We ran PBEsol on the band of the O-H stretch of hydrogen-bonded OH bonded to Si (the higher in wavenumber of 2 such; one mode per cell) at the reacting site after the step Sn-O-H* + HfCl4 → Sn-O-HfCl3* + HCl (earlier: SnCl4 binds at O-H and loses Cl as HCl, then H2O replaces the grafted group's Cl with OH, releasing HCl (three times)) on α-cristobalite SiO<sub>2</sub>(101) surface with 4.9 single silanol groups per nm² (1.6 nm² surface cell) (remark: not checked against measurements; the product may have lower forms; rough, from few k-points) and found that its absolute IR intensity A per cell (E ∥ surface, both directions summed) is 270 km/mol.
When the band of the rock of CH3 bonded to C (mixed with the C-C stretch of CH3 bonded to C; the 3rd highest in wavenumber of 3 such; 2 modes per cell) at the reacting site before the step O-SiH2(NHtBu)* + H2O → O-SiH2(OH)* + tBuNH2 (earlier: SiH2(NHtBu)2 binds at O-H and loses NHtBu as tBuNH2) on OH-terminated amorphous InGaZnO<sub>4</sub> (6.9 OH nm⁻²) (1.2 nm² surface cell) is calculated with PBEsol (remark: not checked against measurements; one small patch, and a learned potential made the glass), the IR band intensity per simulation cell (electric field along the surface normal) is 0.4 km/mol.
We ran PBEsol on the band of the symmetric stretch of H bonded to Ge and Si (one mode per cell) at the reacting site after the step Ge2H6(g) → Ge2H5* + H* (at neighbouring atoms of two dimers in one row (bare Si and bare Ge)) on pristine Si(001)(2×1) (2.4 nm² surface cell) (remark: not checked against measurements; the product may have lower forms) and found that its IR band intensity per simulation cell (electric field along the surface normal) is 0.0 km/mol.
When the band of the Mo-O stretch of O bonded to Mo and Ru (one mode per cell) at the reacting site after the step MoO2Cl2 → MoO2Cl* + Cl* on Ru(0001), with a quarter layer of O in hcp hollows (2×2) (1.0 nm² cell) is calculated with PBEsol (remark: not checked against measurements; the product may have lower forms), the IR band intensity per simulation cell (electric field along the surface normal) is 0.8 km/mol.
We ran PBEsol on the band of the symmetric Cu-O stretch of O bonded to three Cu (mixed with the antisymmetric Ru-O stretch of O bonded to three Cu and Ru; one mode per cell) at the reacting site after the step RuO4 → RuO3* + O* on adsorbate-free Cu(111) (0.9 nm² surface cell) (remark: not checked against measurements; the product may have lower forms) and found that its IR band intensity per simulation cell (electric field along the surface normal) is 3.0 km/mol.
When the band of the bend of OH bonded to three La (the 3rd highest in wavenumber of 3 such; 2 modes per cell) at the reacting site before the step O-HfCl3* + H2O → O-HfCl2(OH)* + HCl (earlier: HfCl4 binds at O-H and loses Cl as HCl) on hydroxylated h-La<sub>2</sub>O<sub>3</sub>(0001) (10.0 OH nm⁻²) (1.2 nm² surface cell) is calculated with r²SCAN+rVV10 (remark: not checked against measurements; one of several forms of this termination; less sure, as it couples to atoms that were held), the IR band intensity per simulation cell (electric field along the surface normal) is 1.7 km/mol.
When the band of the symmetric stretch of H bonded to Mo and Si (mixed with the antisymmetric stretch of H bonded to Mo and Si; 2 modes per cell) at the reacting site after the step SiH2Cl2 → SiH2Cl* + Cl* on adsorbate-free Mo(110) (1.1 nm² surface cell) is calculated with PBEsol (remark: not checked against measurements; the product may have lower forms), the IR band intensity per simulation cell (electric field along the surface normal) is 23 km/mol.
When the band of the antisymmetric C-H stretch of CH2 bonded to C and N (mixed with the C-H stretch of CH3 bonded to N; one mode per cell) at the reacting site before the step N-Hf(NH2)(NEtMe)2* + NH3 → N-Hf(NH2)2(NEtMe)* + HNEtMe (earlier: Hf(NEtMe)4 binds at N-H and loses NEtMe as HNEtMe, then NH3 replaces the grafted group's NEtMe with NH2, releasing HNEtMe) on β-Si3N4(0001) with 6.0 NH2 and 6.0 NH per nm² (1.5 nm² cell) is calculated with PBEsol (remark: not checked against measurements; rough, from few k-points), the absolute IR intensity A per cell (E ∥ surface, both directions summed) is 24 km/mol.
We ran PBEsol on the band of the antisymmetric C-H stretch of CH3 bonded to Al (2 modes per cell) at the reacting site after the step AlMe3 → AlMe2* + Me* on bare Rh(111) (1.0 nm² cell) (remark: not checked against measurements; the product may have lower forms) and found that its IR band intensity per simulation cell (electric field along the surface normal) is 0.2 km/mol.
We ran r²SCAN+rVV10 on the band of the O-H stretch of OH bonded to two Al (one mode per cell) at the reacting site after the step O-H* + (O)2HfCl2* → (O)3HfCl* + HCl (earlier: HfCl4 binds at O-H and loses Cl as HCl, then the grafted group loses Cl as HCl to another O-H) on hydroxylated α-Al2O3(0001), with 15.3 bridging OH per nm² (1.4 nm² cell) (remark: not checked against measurements; the product may have lower forms) and found that its IR band intensity per simulation cell (electric field along the surface normal) is 15 km/mol.